First-principles data

We ran PBE+D3(BJ) on a 2D slab of WMoTe4 (space group Pmn2_1, orthorhombic) (4 layers thick) and found that its total DOS at the Fermi energy is 0.236 states/eV per atom.

We ran MS2 on the (0001) surface of MnCo2 (space group P-3m1) (17.9 Å film) (remark: doubtful) and found that its total DOS at the Fermi energy is 1.345 states/eV per atom.

We ran PBEsol on a (010) thin film of TaTiSi2 (approximately 10 Å thick, indexed in the ordered unit cell, with V on the outermost Ta sites) and found that its total DOS at the Fermi energy is 0.445 states/eV per atom, its spin polarization near the Fermi level is 15.50 % and its largest local spin magnetic moment μ_spin is 1.378 μ_B.

We ran PBE on the (001) facet of fcc iron (space group Fm-3m, cubic) (film thickness 7.0 Å) (remark: not the ground state; doubtful) and found that its total DOS at the Fermi energy is 0.941 states/eV per atom and its spin polarization near the Fermi level is -29.99 %.

We ran r²SCAN on the (0001) facet of Mn3Pt (space group P6_3/mmc, hexagonal) (film thickness 7.9 Å) (remark: doubtful) and found that its total DOS at the Fermi energy is 0.580 states/eV per atom.

When the (001) facet of NiCu (space group P4/nmm, tetragonal) (film thickness 14.1 Å) is calculated with WC, the total DOS at the Fermi energy is 1.324 states/eV per atom, the spin polarization near the Fermi level is -66.73 % and the largest local spin magnetic moment μ_spin is 0.405 μ_B.

We ran SCAN on TaNbC2 (space group P-6m2, hexagonal) and found that its total DOS at the Fermi energy is 0.412 states/eV per atom and its mean Fermi speed is 6.556 10⁵ m/s.

When the (0001) facet of RuCo2 (space group P-3m1, trigonal) (film thickness 18.3 Å) is calculated with LDA (remark: not the ground state), the total DOS at the Fermi energy is 1.526 states/eV per atom, the spin polarization near the Fermi level is -20.18 % and the largest local spin magnetic moment μ_spin is 1.321 μ_B.

When NbSiC2 (space group R3m, rhombohedral) is calculated with PBE, the total DOS at the Fermi energy is 0.500 states/eV per atom and the mean Fermi speed is 3.326 10⁵ m/s.

When Ni3Sn-type Mg3Cd is calculated with PBEsol, the total DOS at the Fermi energy is 0.393 states/eV per atom.

When the (100) surface of TiWO4 (space group P-421m) (9.6 Å film) is calculated with r²SCAN, the total DOS at the Fermi energy is 0.338 states/eV per atom.

We ran r2SCAN+SOC on the (11-20) facet of TaNbN2 (space group P-6m2, hexagonal) (film thickness 7.4 Å) (remark: doubtful) and found that its total DOS at the Fermi energy is 0.273 states/eV per atom.